Computed values

Within r²SCAN, Y₁₀CdAg (space group Pmmm, no. 47) is found to have a calculated band gap of 0.0 eV.
HgInTeI (space group P3m1) (-0.8% biaxial strain in the (0001) plane) was studied in HSE06+D3, where its calculated band gap equals 1.6 eV.
Within DD-r2SCANH, Rb₂ScSbTe₄ (space group P2/m, no. 10) is found to have a calculated band gap of 1.8 eV.
UPt₂Si₂ (space group P4/nmm, no. 129) was studied in HSE, where its calculated band gap equals 0.0 eV. Measurements on UPt2Si2 (P4/nmm) find a band gap of 0 eV (CaBe2Ge2 type, a metal, no gap).
Within r²SCAN, MgRhZn2O6 (space group R3) (at 5 GPa) is found to have a calculated band gap of 0.0 eV.
Fe₂Rh₈Zn₂SnPb₃ (space group I4/mmm, no. 139) (+1.6% strain along [001], no Poisson relaxation) was studied in GGA-PBEsol, where its calculated band gap equals 0.0 eV.
Mg₂CdSe₃ (space group C2/m, no. 12) was studied in revPBE0, where its calculated band gap equals 2.1 eV.
Within GGA-PBEsol, HfMnC (space group P6̄2m, no. 189) is found to have a calculated band gap of 0.0 eV.
Within r2SCAN+D3(BJ), C8H10N2O6 (space group P1) (-1.2% uniaxial strain along [100]) is found to have a calculated band gap of 3.1 eV.
SrN₆ (space group Fddd, no. 70) was studied in HSE, where its calculated band gap equals 4.9 eV.
LuAu₃As₂ (space group C2/m, no. 12) (pressurized to 10 GPa) was studied in SG4, where its calculated band gap equals 0.0 eV.
GaAs₅Se₆Te₃ (space group P3m1, no. 156) (-1.5% (0001) biaxial strain) was studied in r2SCAN+D3(BJ) (remark: doubtful: the gap is so narrow that the bands may be crossed or inverted), where its calculated band gap equals 0.1 eV.
Within r2SCAN0, C₂₂H₁₈B₂ (space group P2₁/c, no. 14) is found to have a calculated band gap of 3.7 eV.
Cu₂HgGeSe₃Te (space group Amm2, no. 38) was studied in HSE, where its calculated band gap equals 0.2 eV.
Within GW (G₀W₀@HSE06), InGaB₂As₄ (space group P1, no. 1) (+0.75% (001) biaxial strain) is found to have a calculated band gap of 0.8 eV.
Cu3Ag6In2 (space group C2/m) was studied in HSE12s+SOC, where its calculated band gap equals 0.0 eV.
Mg2La3YO8 (space group Amm2) was studied in HSE, where its calculated band gap equals 4.0 eV.
NaRuBiSbO₆ (space group R3, no. 146) (+2.4% (0001) biaxial strain) was studied in HSE, where its calculated band gap equals 0.0 eV.
Nb2AlC MAX phase (space group P63/mmc) was studied in HSE, where its calculated band gap equals 0.0 eV. In the lab, it shows a band gap of 0 eV (MAX phase, a metal, no gap).
PoCl₂ (space group P4/mmm, no. 123) (Pmmm initial structure) was studied in HISS, where its calculated band gap equals 0.0 eV.
B2 PdAl (space group Pm-3m) (-0.8% biaxial strain in the (001) plane) was studied in MS-PBEl, where its calculated band gap equals 0.0 eV.
Within HSEsol+SOC, Mo₃W₃Si₂ (space group R32, no. 155) is found to have a calculated band gap of 0.0 eV.
TaZrAl₄ (space group F4̄3m, no. 216) was studied in HSE, where its calculated band gap equals 0.0 eV.
MoPt (space group Pmma) (+3% biaxial strain in the (001) plane, other dimensions held) was studied in HSEsol, where its calculated band gap equals 0.0 eV.
Within mBEEF, NiAgBr₆ (space group C2/m, no. 12) (constrained to the PdAgBr₆ lattice) is found to have a calculated band gap of 0.0 eV.
Within PBEsol+D3(BJ), CuClI (space group P1̄, no. 2) (+0.75% axial strain in the [100] direction) is found to have a calculated band gap of 0.0 eV.
Within TPSS, W₃TaSi₈ (space group Cmmm, no. 65) is found to have a calculated band gap of 0.0 eV.
Within LDA, CsKIn₂F₆ (space group R3, no. 146) (+2.4% biaxial (101̄0) strain at constant perpendicular cell length) is found to have a calculated band gap of 3.1 eV.
Within MS2, HfTe (space group P6₃/mmc, no. 194) is found to have a calculated band gap of 0.0 eV.
InAl₂P₃ (space group C2/m, no. 12) (pressurized to 1.5 GPa) was studied in HSE, where its calculated band gap equals 1.2 eV.
CdHgZn₂Te₄ (space group Pm, no. 6) (+1.2% (001) biaxial strain) was studied in r2SCANh, where its calculated band gap equals 1.2 eV.
Co₅Si (space group P3̄m1, no. 164) was studied in LDA, where its calculated band gap equals 0.0 eV.